Calculated properties

Calculations on WFe3 in P4/mmm, tetragonal with r2SCAN meta-GGA yield a permittivity at 633 nm (ε1) of -0.09 and a permittivity at 633 nm (ε2) of 26. Calculations on Sr2Pd2Pt in Immm, orthorhombic with r2SCAN meta-GGA yield an elastic constant (C44) of 20.6 GPa, an elastic constant (C55) of 13.2 GPa and an elastic constant (C66) of 46.0 GPa. Calculations on Ta2PdSe4S2 in C2/m, monoclinic with r2SCAN+rVV10 yield a states at the Fermi level per eV per atom of its element (Pd 4d) of 0.066, a states at the Fermi level per eV per atom of its element (Ta 5d) of 0.32, a states at the Fermi level per eV per atom of its element (Se 4p) of 0.068 and a states at the Fermi level per eV per atom of its element (S 3p) of 0.064. With r2SCAN+U+rVV10, we obtain for Cs3CrBr6 in P21/c, monoclinic a formation energy of -1.62 eV/atom. Calculations on Y2RhCu in Fm-3m, cubic with r2SCAN meta-GGA yield a reflectance (450 nm) of 41 %, a reflectance (550 nm) of 39 %, a reflectance (633 nm) of 46 % and a reflectance (650 nm) of 47 %. Calculations on ZnNiAl4O8 in R3m, rhombohedral with r2SCAN+U yield a shear modulus of 82.3 GPa, a Young's modulus of 219 GPa, a Poisson ratio of 0.33, a density of 4.52 g/cm³, a hydrostatic bulk modulus of 212 GPa and a universal anisotropy index of 1.8. With r2SCAN+rVV10, we obtain for Ag2OsCl6 in R-3, rhombohedral a net magnetic moment of 0.00 μB/atom. With r2SCAN meta-GGA, we obtain for Ni2S in C2/c, monoclinic a width of hyperbolic range of 0.00 eV and a mean interband ε2 from 800 to 2500 nm of 29.